First-principles data

| crystal | space group | system | functional | remark | result | expt. |
|---|---|---|---|---|---|---|
| Al3AsS3 | Pmm2, No. 25 | - | r2SCAN+rVV10 | - | total magnetic moment per atom 0.00 μ_B/atom | - |
| Mg7Cd8SnSi16P32 | P2, No. 3 | - | HSEsol | - | formation energy from the elements -0.34 eV/atom | - |
| Zr3Fe5Al | P63/mmc | - | r2SCAN meta-GGA | - | shear elastic modulus 77 GPa; Young's modulus (Y) 193 GPa | - |
| ZnRe3N6 | P63/mcm, No. 193 | - | r2SCAN meta-GGA | - | volume 11.2 A^3/atom | - |
| alpha-Bi2Te3 | - | - | r2SCAN+rVV10 | - | formation energy from the elements -0.27 eV/atom | formation enthalpy = -77.4 kJ/mol (298 K) |
| KCu2PSe4 | P213, No. 198 | - | HSE06 hybrid DFT | - | calculated band gap 1.71 eV | - |
| Zr3O2 | R-3c, No. 167 | - | r2SCAN meta-GGA | - | elongation of the equilibrium morphology 1.05; Wulff shape flatness 1; weighted surface energy of the Wulff shape 1.70 J m-2; energy of formation of a 5 nm nanocrystal -2.096 eV/atom; sphericity of the equilibrium crystal shape 0.95 | - |
| Li2CdSiSe4 | P21, No. 4 | - | HSE06 hybrid DFT | - | calculated band gap 3.41 eV | - |
| Ra2GeO4 | Pbam, No. 55 | - | HSE06 hybrid DFT | - | calculated lowest direct bandgap 4.90 eV | - |
| Cd3ZnO4 | P-43m | ion: O, by: vacancy, directions: 3 | a learned potential (on structures that it relaxed and DFT didn't) | - | MLIP migration energy for three-dimensional vacancy-mediated O diffusion 0.96 eV | - |
| Co2TaAl | Fm-3m | no spin | r2SCAN meta-GGA | - | formation energy from the elements -0.33 eV/atom | - |
| Mg6MnO8 | Fm-3m, No. 225 | - | r2SCAN+U | - | volume 9.8 A^3/atom | - |
| Ag2BeSnO4 | I-4, No. 82 | - | r2SCAN+rVV10 | - | ρ 6.63 g cm⁻³; energy relative to competing phases 185 meV per atom; E_coh 4.50 eV/atom | - |
| MgPdO3 | R-3, No. 148 | - | r2SCAN+rVV10 | - | total magnetic moment per atom 0.00 μ_B/atom | - |
| Tl3InSn3O12 | P-1, No. 2 | - | HSEsol | - | calculated band gap 1.73 eV | - |
| CuTiRuO6 | Cmmm, No. 65 | (100) face | r2SCAN meta-GGA | - | work function 6.80 eV | - |
| TaIBr3 | C2/m | - | HSE06+D3 | - | volume 29.5 A^3/atom | - |
| LiYC | P42/mmc | no spin | r2SCAN meta-GGA | - | formation energy from the elements -0.12 eV/atom | - |
| Mo2C | Pnnm | (111) surface | r2SCAN meta-GGA | - | E_surf 2.78 J m-2 | - |
| Pd3Tl | Pm-3m, No. 221 | (111) face | r2SCAN meta-GGA | - | work function 4.69 eV | - |
| ScGaO3 | R-3, No. 148 | - | r2SCAN meta-GGA | - | ρ 5.08 g cm⁻³; energy relative to competing phases 56 meV per atom; E_coh 5.99 eV/atom | - |
| KPb7Mo8O32 | I-4, No. 82 | - | r2SCAN meta-GGA | - | compression modulus 69 GPa | - |
| Ti5C3O2 | R-3m | - | r2SCAN meta-GGA | - | compression modulus 242 GPa | - |
| BaPtSi | P213, No. 198 | - | r2SCAN meta-GGA | - | total magnetic moment per atom 0.00 μ_B/atom | - |
| VRe3C2 | P63/mmc | (10-12) surface | GGA-PBEsol | - | E_surf 3.52 J m-2 | - |
| La2ZrBe4 | R-3m, No. 166 | (0001) face | r2SCAN+rVV10 | - | work function 2.86 eV | - |
| NaBeAs | P63/mmc, No. 194 | - | r2SCAN+rVV10 | - | ρ 3.21 g cm⁻³; energy relative to competing phases -115 meV per atom; E_coh 3.22 eV/atom | density = 3.16 g/cm³ (Ni2In type, directly measured density) |
| Ru9Rh6PdAu8 | C2/m, No. 12 | - | r2SCAN meta-GGA | - | total magnetic moment per atom 0.00 μ_B/atom | - |
| Ca2Zr3O8 | P-1, No. 2 | (122) face | r2SCAN meta-GGA | - | Ead (intact H2, r2SCAN) -0.12 eV | - |
| Heusler Pd2HfAl | - | - | r2SCAN meta-GGA | - | formation energy from the elements -0.83 eV/atom | - |
| scheelite-type BaWO4 | - | - | r2SCAN+rVV10 | - | calculated band gap 5.22 eV | - |
| Sr3Ru3O13 | P-1, No. 2 | - | r2SCAN meta-GGA | the magnetic order is undecided | total magnetic moment per atom 0.08 μ_B/atom | - |